[r²SCAN] Cs₂NaYbCl₆ (Fm3̄m, cubic), point defect Sr_Na, 1 in 4: average DOS within approximately ±0.4 eV of the Fermi level = 0.395 states/eV per atom
[HSE06] β-gallium sesquiselenide (Cc, monoclinic): Se–neighbour distance averaged over the 2 closest atoms = 2.419 Å
[r²SCAN] RuRhNi₂(100) slab (I4̄m2, tetragonal), 7.2 Å film: ⟨dNN⟩ = 2.485 Å, slab thickness between the outermost nuclei = 5.327 Å, minimum interatomic distance = 2.440 Å
[HISS] NbWSi₂C₄(112̄0) slab (P3m1, trigonal), 4.7 Å film: workfunction = 4.3 eV
[PBEsol] beta-molybdenum digermanide (I4/mmm, tetragonal), point defect Re_Ge, 1 in 18: average DOS within approximately ±0.4 eV of the Fermi level = 0.406 states/eV per atom
[rVV10] Sn₄PtS₉Se (Cm, monoclinic), two-dimensional crystal, 2 layers (remark: doubtful): ionization energy = 6.6 eV
[HISS] Pt₉Cu₃B₅ (P6̄2m, hexagonal), neutral point defect B_Pt (3-fold site), 34-atom cell: average DOS within approximately ±0.4 eV of the Fermi level = 0.216 states/eV per atom
[r²SCAN] Hf3Se4 (C2/m), (110) surface, 13.7 Å film: workfunction = 4.1 eV
[r2SCAN+rVV10] Hf2TaS3Te3 (Cm): average DOS within approximately ±0.2 eV of the Fermi level = 0.388 states/eV per atom
[vdW-DF-C09] VCrIrSi(110) slab (F4̄3m, cubic), 8.2 Å film: average DOS within approximately ±0.2 eV of the Fermi level = 0.742 states/eV per atom, spin polarisation in the vicinity of the Fermi level = -37.77 %, largest atomic spin magnetic moment = 2.168 μB
[HSE12s] Li₂CaI₄(110) slab (C2/m, monoclinic), 17.3 Å film: ionization energy = 7.2 eV
[PBEsol] MgZn2N2 (P-3m1), (10-11) surface, 7.7 Å film: surface formation energy = 1.1 J/m^2
[r²SCAN] Ga₃Al₄As₇ (Imm2, orthorhombic), point defect Sn_As (site 2 of 4), 1 in 14: cell length a = 4.001 Å, b lattice parameter = 28.36 Å, unit-cell parameter c = 5.747 Å, mean dopant–neighbour distance over the 4 closest atoms = 2.618 Å, ΔV_atom/V_atom = 2.020 %
[HSE06] LaO₂(010) slab (C2/m, monoclinic), 4.1 Å film: ⟨dNN⟩ = 1.956 Å, slab thickness between the outermost nuclei = 1.993 Å, minimum interatomic distance = 1.460 Å
[PBEsol] SrCaIr₂Si₂ (P4mm, tetragonal): average DOS within approximately ±0.4 eV of the Fermi level = 0.488 states/eV per atom
[PBEsol] SnGeSi (I-4m2), neutral Ge vacancy, 30-atom cell, from the pure elements: energy of formation = 1.9 eV